DFT results

formula, space group, case, theory, remark, result
Ca4PdO6, R-3c, "substitutional La on the Ca site (La(Ca)) (6-fold site), site fraction 1/16", MS-B86bl, -, total spin moment per cell 1 μ_B; max. atomic spin moment ms 0.233 μ_B
hexagonal zinc monoselenide, -, "substitutional Ru on the Zn site (Ru(Zn)), site fraction 1/18", DFT-r2SCAN, "doubtful: a missing or small moment may come from starting with too little spin, or none", total spin moment per cell 2 μ_B; max. atomic spin moment ms 1.422 μ_B
Ba2RuN2, I4/mmm, "neutral N vacancy defect (v(N)), 25 atoms/cell", DFT-r2SCAN, -, total spin moment per cell 3 μ_B
wolframite-type gallium orthotantalate, P2/c, "substitutional Lu on the Ta site (Lu(Ta)), site fraction 1/8", optB88-vdW, -, total spin moment per cell 2 μ_B; max. atomic spin moment ms 0.464 μ_B
BaSF, C2/m, "substitutional La on the Ba site (La(Ba)), site fraction 1/8", DFT-r2SCAN, -, total spin moment per cell 1 μ_B; max. atomic spin moment ms 0.423 μ_B
Hg2TeBr3, P21/c, "neutral Li in an interstitial position (Li(i)), 24 atoms/cell", DFT-r2SCAN, -, total spin moment per cell 1 μ_B; max. atomic spin moment ms 0.306 μ_B
ordered Sc0.25Al0.75N, P3m1, "substitutional Si on the Al site (Si(Al)) (site 4 of 6), site fraction 1/18", DFT-r2SCAN, -, total spin moment per cell 1 μ_B; max. atomic spin moment ms 0.113 μ_B
beta-magnesium molybdate, -, "substitutional Ti on the Mg site (Ti(Mg)) (site 2 of 2), site fraction 1/4", DFT-PBEsol, -, total spin moment per cell 2 μ_B; max. atomic spin moment ms 0.761 μ_B
Cs2NaNbOF5, I4mm, "substitutional vanadium on the Nb site, site fraction 1/4", DFT-HSE06, "doubtful: the run may have ended in a false, metastable or unconverged electronic or spin state", total spin moment per cell 2 μ_B
Ba2WO5, Pnma, "substitutional Sn on the W site (Sn(W)), site fraction 1/4", r²SCAN+D3(BJ), -, total spin moment per cell 2 μ_B; max. atomic spin moment ms 0.564 μ_B
Ba2HfTe4, P21/m, "substitutional vanadium on the Hf site, site fraction 1/4", DFT-r2SCAN, -, total spin moment per cell 1 μ_B; max. atomic spin moment ms 1.239 μ_B
Na3Bi (trisodium bismuthide), P-3c1, "substitutional Si on the Bi site (Si(Bi)), site fraction 1/6", DFT-r2SCAN, -, total spin moment per cell 1 μ_B
montroydite (HgO), Pnma, "Co substituting for Hg, 1 in 16", DFT-r2SCAN, -, total spin moment per cell 3 μ_B; max. atomic spin moment ms 2.474 μ_B
rhombohedral indium(II) selenide, -, "substitutional Ir on the In site (Ir(In)) (site 2 of 2), site fraction 1/14", DFT-r2SCAN, -, total spin moment per cell 2 μ_B; max. atomic spin moment ms 1.079 μ_B
CsAgCdTe2, I-4m2, "substitutional Bi on the Te site (Bi(Te)), x_Bi = 10%", SCAN, -, total spin moment per cell 1 μ_B; max. atomic spin moment ms 0.271 μ_B
SrCu3O4, Cmmm, "Ag substituting for Cu (site 1 of 2), 1 in 12", DFT-PBEsol, doubtful, total spin moment per cell 0.327 μ_B